DFT results

When BiAuF4 (space group Cmmm) is calculated with GW (G0W0 from LDA), the calculated VBM–CBM gap is 2.48 eV.
When c-Si is calculated with GW (G0W0 from PBE), the calculated VBM–CBM gap is 1.05 eV. When Si (Fd-3m) is measured, the band gap is 1.11 eV (diamond, 298 K).
When SnPdNiAu (space group P3m1) (+2.4% biaxial (11-20) strain at constant perpendicular cell length) is calculated with PBE+SOC, the calculated VBM–CBM gap is 0.00 eV.
We ran GW (G0W0 from PBE) on ordered AlSe0.75S0.25 (space group P3m1) and found that its calculated VBM–CBM gap is 2.02 eV.
When Nb2HfPb3O9 (space group Cmmm) ((001) plane strained biaxially by -1%) is calculated with DFT-PBEsol, the calculated VBM–CBM gap is 0.00 eV.
When AgLuSe2 (space group P212121) ([100] axis strained uniaxially by -1.2%) is calculated with HSE06@PBE, the calculated VBM–CBM gap is 2.19 eV.
We ran DFT (LDA) on ordered Mg0.75Zn0.25O (space group P2/m) and found that its calculated VBM–CBM gap is 2.47 eV.
We ran DFT (LDA) on Ru2Hf2AsP (space group P-6) ((0001) plane strained biaxially by +2%) and found that its calculated VBM–CBM gap is 0.00 eV.
When α-quartz SiO2 (space group P3221) (+1.5% uniaxial strain along [1-100]) is calculated with DFT-HSE06, the calculated VBM–CBM gap is 7.56 eV. Measurements on unstrained SiO2 (quartz, P3121) find a band gap of 9.0 eV (approximate).
When ordered Ga0.625Al0.375Se (space group P3m1) is calculated with DFT (LDA), the calculated VBM–CBM gap is 0.93 eV.
When Mo2S2SeTe (space group P3m1) ((0001) plane strained biaxially by +1.2%) is calculated with DFT (LDA) (remark: doubtful: the gap is so narrow that the bands may be crossed or inverted), the calculated VBM–CBM gap is 0.10 eV.
We ran DFT (LDA) on ScCuBr4 (space group C2/m) and found that its calculated VBM–CBM gap is 0.34 eV.
We ran DFT-PBEsol on NiFeTa2S2 (space group Pm) (remark: doubtful: the gap is so narrow that the bands may be crossed or inverted) and found that its calculated VBM–CBM gap is 0.05 eV.
When SiHfO4 (space group P4/nbm) is calculated with DFT-PBEsol, the calculated VBM–CBM gap is 4.00 eV. When SiHfO4 (amorphous) is measured, the band gap is 6.0 eV.
We ran GW (G0W0 from PBEsol) on Al2ScYO6 (space group P-3m1) and found that its calculated VBM–CBM gap is 5.64 eV.
We ran RPBE on rock-salt GaN (space group Fm-3m) ([111] axis strained uniaxially by +1.6%) and found that its calculated VBM–CBM gap is 0.31 eV. Measurements on unstrained GaN (P63mc) find a band gap of 3.39 eV (300 K).